| Formula | Symmetry | Case | Method | Remark | Result |
|---|---|---|---|---|---|
| NiRe2O8 | P-3m1, #164 | +3% biaxial strain in the (0001) plane | RS-DDH | - | magnetic moment 0.18 Bohr magnetons per atom |
| In2GaN3 | P-3m1, #164 | -1.5% uniaxial strain along [0001] | DFT (r2SCAN) | - | calculated smallest valence-to-conduction band gap at the same k-point 1.198 eV |
| TaNbMoNi | F-43m, #216 | on the lattice of TaNbMoRh | WC | - | magnetic moment 0.00 Bohr magnetons per atom |
| BaCaAu2Ag2 | P-3m1, #164 | - | WC | doubtful: it includes the strain energy of another functional's geometry | formation energy -0.51 eV/atom |
| NiCN2 | R-3m, #166 | -4.5% biaxial strain in the (0001) plane | GAM | - | magnetic moment 0.00 Bohr magnetons per atom |
| Sc2Pd2ZnAu | Amm2, #38 | - | hybrid DFT (HSE06) | - | atomic volume 17.2 Å³/atom |
| LuHOSe | P2_1/m, #11 | - | MACE-MPA-0+D3(BJ) (machine-learned potential) | - | G_VRH 28.11 GPa; VRH Young's modulus 73.72 GPa; polycrystalline Poisson's ratio ν (Hill average) 0.311; longitudinal wave velocity of the polycrystalline aggregate 3.741 km s⁻¹; polycrystalline shear wave velocity 1.958 km s⁻¹; θD from elastic constants 262.4 K |
| SrCa2Tl2As4 | C2/m, #12 | on the lattice of SrCa2In2As4 | DFT (PBEsol) | - | min. optical phonon freq. at Γ (imag. as negative) 41.46 cm^-1 |
| Sc2SSe2 | Immm, #71 | - | DFT (LDA) | doubtful: the gap is so narrow that the bands may be crossed or inverted | calculated smallest valence-to-conduction band gap at the same k-point 0.781 eV |
| Cs2MgC2O6 | R-3m, #166 | - | DFT (r2SCAN) | - | ρ_calc 3.955 g/cc; average nearest-neighbor distance ⟨dNN⟩ 1.669 Å; lattice constant a 5.261 Å; c-axis length 21.55 Å; mean Cs-site bond distance (CN = 6) 2.943 Å |
| Ca2TaNbO7 | Cm, #8 | - | SevenNet-0 (machine-learned potential) | - | atomic volume 16.6 Å³/atom |
| SrZnO2 | P3121 | - | vdW-DF-cx | - | directionally averaged hole effective mass (harmonic mean) 2.907 m_e |